Q: What does SOGGA give for PtPd [I41/amd, No. 141]?
A: The in-plane ρ0 × λ (⊥ c) is 4.166 10⁻¹⁶ Ω m², the bulk resistivity × MFP, c direction is 4.789 10⁻¹⁶ Ω m² and the total energy with respect to the CuPt structure type is 14.29 meV per atom.

Q: What does DFT-PBEsol give for CuRh2 [P-3m1, No. 164]?
A: The in-plane ρ0 × λ (⊥ c) is 5.302 10⁻¹⁶ Ω m² and the bulk resistivity × MFP, c direction is 6.371 10⁻¹⁶ Ω m².

Q: What does DFT (LDA) give for NaCl-type lanthanum monoxide (+1.5% biaxial strain in the (001) plane)?
A: The in-plane ρ0 × λ (⊥ c) is 8.951 10⁻¹⁶ Ω m² and the bulk resistivity × MFP, c direction is 8.612 10⁻¹⁶ Ω m².

Task: estimate the DFT-r2SCAN result for ZrTiNSe [R3m, No. 160] (on the lattice of ZrTiCSe).
Answer: in-plane ρ0 × λ (⊥ c) 12.37 10⁻¹⁶ Ω m² and bulk resistivity × MFP, c direction 13.21 10⁻¹⁶ Ω m²

Task: estimate the DFT-PBEsol result for C11b Ti2Pd.
Answer: in-plane ρ0 × λ (⊥ c) 10.22 10⁻¹⁶ Ω m² and bulk resistivity × MFP, c direction 13.67 10⁻¹⁶ Ω m²

Task: estimate the SOGGA result for Ru2Pt [I4/mmm, No. 139].
Answer: in-plane ρ0 × λ (⊥ c) 4.344 10⁻¹⁶ Ω m² and bulk resistivity × MFP, c direction 9.837 10⁻¹⁶ Ω m²

Q: What does DFT-PBEsol give for PtAuSn4 [P4/mmm]?
A: The in-plane ρ0 × λ (⊥ c) is 14.57 10⁻¹⁶ Ω m², the bulk resistivity × MFP, c direction is 10.17 10⁻¹⁶ Ω m², the Voigt-Reuss-Hill Poisson ratio ν_VRH is 0.433, the vL (polycrystal) is 3.259 km/s, the transverse elastic wave velocity in the polycrystal is 1.117 km/s and the Debye temperature (elastic) is 131.8 K.

Task: estimate the DFT-PBEsol result for ordered Ti0.5Zr0.5C [R-3m, No. 166].
Answer: in-plane ρ0 × λ (⊥ c) 29.86 10⁻¹⁶ Ω m² and bulk resistivity × MFP, c direction 23.65 10⁻¹⁶ Ω m²

Q: What does DFT-r2SCAN give for TiAl2Si [I4/mmm, No. 139]?
A: The in-plane ρ0 × λ (⊥ c) is 15.92 10⁻¹⁶ Ω m² and the bulk resistivity × MFP, c direction is 14.73 10⁻¹⁶ Ω m².

Q: What does DFT-PBEsol give for Zr2Nb [I4/mmm, No. 139]?
A: The in-plane ρ0 × λ (⊥ c) is 5.153 10⁻¹⁶ Ω m² and the bulk resistivity × MFP, c direction is 9.834 10⁻¹⁶ Ω m².

Q: What does DFT-PBEsol give for TaWMo4 [P-3m1, No. 164]?
A: The in-plane ρ0 × λ (⊥ c) is 8.025 10⁻¹⁶ Ω m², the bulk resistivity × MFP, c direction is 7.068 10⁻¹⁶ Ω m², the Voigt-Reuss-Hill Poisson ratio ν_VRH is 0.303, the vL (polycrystal) is 5.800 km/s, the transverse elastic wave velocity in the polycrystal is 3.082 km/s and the Debye temperature (elastic) is 409.4 K.

Q: What does DFT-PBEsol give for La3Sb2Te [P-3m1]?
A: The in-plane ρ0 × λ (⊥ c) is 26.58 10⁻¹⁶ Ω m², the bulk resistivity × MFP, c direction is 27.62 10⁻¹⁶ Ω m², the Voigt-Reuss-Hill Poisson ratio ν_VRH is 0.275, the vL (polycrystal) is 3.914 km/s, the transverse elastic wave velocity in the polycrystal is 2.182 km/s and the Debye temperature (elastic) is 224.8 K.

Q: What does DFT-PBEsol give for Y2ZrRh3 [P-3m1, No. 164]?
A: The in-plane ρ0 × λ (⊥ c) is 12.06 10⁻¹⁶ Ω m², the bulk resistivity × MFP, c direction is 13.01 10⁻¹⁶ Ω m², the Voigt-Reuss-Hill Poisson ratio ν_VRH is 0.378, the vL (polycrystal) is 4.595 km/s, the transverse elastic wave velocity in the polycrystal is 2.038 km/s and the Debye temperature (elastic) is 258.2 K.

Task: estimate the DFT-PBEsol result for BaMgCuAs2 [I-4m2, No. 119].
Answer: in-plane ρ0 × λ (⊥ c) 23.04 10⁻¹⁶ Ω m², bulk resistivity × MFP, c direction 18.38 10⁻¹⁶ Ω m², Voigt-Reuss-Hill Poisson ratio ν_VRH 0.286, vL (polycrystal) 4.011 km/s, transverse elastic wave velocity in the polycrystal 2.197 km/s and Debye temperature (elastic) 260.1 K

Task: estimate the DFT-PBEsol result for Y2Rh3Si [R-3m, No. 166].
Answer: in-plane ρ0 × λ (⊥ c) 18.98 10⁻¹⁶ Ω m², bulk resistivity × MFP, c direction 7.841 10⁻¹⁶ Ω m², Voigt-Reuss-Hill Poisson ratio ν_VRH 0.328, vL (polycrystal) 5.343 km/s, transverse elastic wave velocity in the polycrystal 2.704 km/s and Debye temperature (elastic) 352.2 K

Q: What does DFT-r2SCAN give for La2AuSb [P4/mmm, No. 123]?
A: The in-plane ρ0 × λ (⊥ c) is 19.27 10⁻¹⁶ Ω m² and the bulk resistivity × MFP, c direction is 17.63 10⁻¹⁶ Ω m².

Q: What does DFT-r2SCAN give for MoNiAl2 [P4mm]?
A: The in-plane ρ0 × λ (⊥ c) is 10.27 10⁻¹⁶ Ω m² and the bulk resistivity × MFP, c direction is 16.68 10⁻¹⁶ Ω m².

Task: estimate the r2SCAN+rVV10 result for CsCl-type ruthenium monoaluminide (-4.5% uniaxial strain along [111]).
Answer: in-plane ρ0 × λ (⊥ c) 5.545 10⁻¹⁶ Ω m², bulk resistivity × MFP, c direction 5.519 10⁻¹⁶ Ω m², E(ε) − E(0) 34.43 meV per atom and σ (uniaxial, tension positive) -19.73 GPa

Task: estimate the AM05 result for RhAl (rhodium aluminide) [P4/mmm, No. 123].
Answer: in-plane ρ0 × λ (⊥ c) 16.90 10⁻¹⁶ Ω m² and bulk resistivity × MFP, c direction 16.46 10⁻¹⁶ Ω m²

Task: estimate the DFT-PBEsol result for Ta2TiMo3 [P4/mmm, No. 123].
Answer: in-plane ρ0 × λ (⊥ c) 5.343 10⁻¹⁶ Ω m², bulk resistivity × MFP, c direction 6.071 10⁻¹⁶ Ω m², Voigt-Reuss-Hill Poisson ratio ν_VRH 0.384, vL (polycrystal) 4.967 km/s, transverse elastic wave velocity in the polycrystal 2.158 km/s and Debye temperature (elastic) 287.9 K

Q: What does DFT-PBEsol give for ScPd2Ga2 [P-3m1]?
A: The in-plane ρ0 × λ (⊥ c) is 21.59 10⁻¹⁶ Ω m², the bulk resistivity × MFP, c direction is 9.520 10⁻¹⁶ Ω m², the Voigt-Reuss-Hill Poisson ratio ν_VRH is 0.379, the vL (polycrystal) is 4.593 km/s, the transverse elastic wave velocity in the polycrystal is 2.026 km/s and the Debye temperature (elastic) is 263.5 K.

Q: What does DFT-r2SCAN give for PtTeSe [P3m1]?
A: The in-plane ρ0 × λ (⊥ c) is 40.19 10⁻¹⁶ Ω m² and the bulk resistivity × MFP, c direction is 34.69 10⁻¹⁶ Ω m².

Q: What does DFT-PBEsol give for SrMgZrPt2 [I-4m2, No. 119]?
A: The in-plane ρ0 × λ (⊥ c) is 16.53 10⁻¹⁶ Ω m², the bulk resistivity × MFP, c direction is 19.27 10⁻¹⁶ Ω m², the Voigt-Reuss-Hill Poisson ratio ν_VRH is 0.369, the vL (polycrystal) is 3.783 km/s, the transverse elastic wave velocity in the polycrystal is 1.722 km/s and the Debye temperature (elastic) is 205.8 K.

Q: What does DFT-r2SCAN give for Ni2Al [I4/mmm, No. 139] (on the lattice of Pt2Al)?
A: The in-plane ρ0 × λ (⊥ c) is 9.685 10⁻¹⁶ Ω m² and the bulk resistivity × MFP, c direction is 9.149 10⁻¹⁶ Ω m².

Q: What does DFT-r2SCAN give for CaLa2Mg [P4/mmm]?
A: The in-plane ρ0 × λ (⊥ c) is 30.52 10⁻¹⁶ Ω m² and the bulk resistivity × MFP, c direction is 28.91 10⁻¹⁶ Ω m².

Task: estimate the DFT-PBEsol result for ordered Hf2In0.5Al0.5 [P-6m2, No. 187].
Answer: in-plane ρ0 × λ (⊥ c) 14.87 10⁻¹⁶ Ω m², bulk resistivity × MFP, c direction 8.551 10⁻¹⁶ Ω m², Voigt-Reuss-Hill Poisson ratio ν_VRH 0.295, vL (polycrystal) 4.048 km/s, transverse elastic wave velocity in the polycrystal 2.183 km/s and Debye temperature (elastic) 266.5 K

Q: What does PBEsol+D3(BJ) give for In (indium metal) [I4/mmm, No. 139]?
A: The in-plane ρ0 × λ (⊥ c) is 6.913 10⁻¹⁶ Ω m² and the bulk resistivity × MFP, c direction is 6.365 10⁻¹⁶ Ω m².

Task: estimate the DFT-PBEsol result for NiCu2 [I4/mmm, No. 139] (on the lattice of PdCu2).
Answer: in-plane ρ0 × λ (⊥ c) 9.593 10⁻¹⁶ Ω m² and bulk resistivity × MFP, c direction 9.354 10⁻¹⁶ Ω m²

Task: estimate the optPBE-vdW result for YRu [P63/mmc, No. 194].
Answer: in-plane ρ0 × λ (⊥ c) 41.43 10⁻¹⁶ Ω m² and bulk resistivity × MFP, c direction 6.559 10⁻¹⁶ Ω m²

Q: What does DFT-r2SCAN give for V3W [P4/mmm, No. 123]?
A: The in-plane ρ0 × λ (⊥ c) is 4.638 10⁻¹⁶ Ω m² and the bulk resistivity × MFP, c direction is 4.196 10⁻¹⁶ Ω m².

Q: What does DFT-PBEsol give for SrCaLa2Pt [P4/mmm, No. 123]?
A: The in-plane ρ0 × λ (⊥ c) is 20.98 10⁻¹⁶ Ω m², the bulk resistivity × MFP, c direction is 22.32 10⁻¹⁶ Ω m², the Voigt-Reuss-Hill Poisson ratio ν_VRH is 0.312, the vL (polycrystal) is 3.373 km/s, the transverse elastic wave velocity in the polycrystal is 1.764 km/s and the Debye temperature (elastic) is 175.4 K.

Task: estimate the DFT-PBEsol result for CdSe [Fm-3m] (-1% biaxial strain in the (001) plane).
Answer: in-plane ρ0 × λ (⊥ c) 38.52 10⁻¹⁶ Ω m², E(ε) − E(0) 1.808 meV per atom and avg. in-plane stress (+ = tension) -1.398 GPa